According to HSE06, BaZnTiSe₄ (P4/nbm, #125) has a calculated smallest direct gap of 3.065 eV.
According to HSEsol, Cd₃S₂Se(010) (Cc, #9) (t_film = 7.3 Å) has a calculated smallest direct gap of 2.371 eV.
According to HISS, Y₃Sc₂AlN₆ (C2/m, #12) has a calculated smallest direct gap of 2.725 eV and a harmonic average of the effective mass of holes over crystal directions of 0.408 m_0.
According to HSE06, Cu₂HgSiSeTe₃(010) (Cm, #8) (t_film = 4.3 Å) (remark: doubtful: the cells may differ in a second way, such as a distortion that only some of them made, so their differences needn't come from the stated change) has a calculated smallest direct gap of 2.100 eV.
At the HSE06 level, RbNbS3 (Cmc21) shows a calculated smallest direct gap of 0.172 eV.
At the HSE12+SOC level, a 2D form of Sn₅S₈Se₂ (C2/m, #12) (2-layer) shows a calculated smallest direct gap of 2.032 eV.
According to HSE06+D3, a 2D form of In₂SeS (P6₃mc, #186) (2-layer) has a calculated smallest direct gap of 2.114 eV and a harmonic average of the effective mass of holes over crystal directions of 6.616 m_0.
At the LDA level, In₂S₃(100) (P2₁/m, #11) (t_film = 12.4 Å) shows a calculated smallest direct gap of 1.128 eV. When bulk In2S3 (β, I41/amd) is measured, the smallest direct gap is 2.03 eV (300 K, optical).
According to HSEsol+SOC, the (100) surface of PbSn2Te3 (Immm) (4.5 Å film) has a calculated smallest direct gap of 1.139 eV.
According to r2SCAN+rVV10, LiAgMoO₄ (I-4, #82) has a calculated smallest direct gap of 3.453 eV.
At the r²SCAN level, Cs₂ThI₆ (Fm-3m, #225) shows a calculated smallest direct gap of 3.503 eV.
According to SCAN+rVV10, BiAsS₃(001) (Pnma, #62) (t_film = 19.5 Å) has a calculated smallest direct gap of 1.076 eV.
According to HISS, LuSeO₃F(010) (P2₁/m, #11) (t_film = 6.9 Å) has a calculated smallest direct gap of 6.698 eV.
According to HSE06, Ga₂AlB₂P₅(010) (Cm, #8) (t_film = 5.3 Å) has a calculated smallest direct gap of 0.776 eV.
According to LDA, In₃Ga₂As₅(100) (C2, #5) (t_film = 14.0 Å) has a calculated smallest direct gap of 0.816 eV.
According to GGA-PBEsol, AcZnAsO(100) (P4/nmm, #129) (t_film = 6.2 Å) has a calculated smallest direct gap of 0.725 eV.
According to GGA-PBEsol, GaO (Imm2, #44) has a calculated smallest direct gap of 1.460 eV.
According to PBEsol+D3(BJ), a 2D form of InSiTe₃ (P-31m, #162) (2-layer) has a calculated smallest direct gap of 0.737 eV.
According to BEEF-vdW, ThPo₂Br₂(001) (C2/m, #12) (t_film = 13.5 Å) (remark: doubtful: the gap is so narrow that the bands may be crossed or inverted) has a calculated smallest direct gap of 0.254 eV.
At the mTASK level, Ga2PSb (I-42d) shows a calculated smallest direct gap of 1.718 eV.
At the r²SCAN level, the (110) surface of BaPdS2 (Cmcm) (11.3 Å film) shows a calculated smallest direct gap of 0.644 eV.
According to TM, CaBiO3 (P21/c) has a calculated smallest direct gap of 1.637 eV.
According to r²SCAN, a thin film exposing the (100) face of BiAlO₃ (thickness: approx. 8 Å, indexing: ordered cell) has a calculated smallest direct gap of 2.942 eV.
According to LDA, Al₄N₂PAs(11-20) (P3m1, #156) (t_film = 5.3 Å) has a calculated smallest direct gap of 1.487 eV.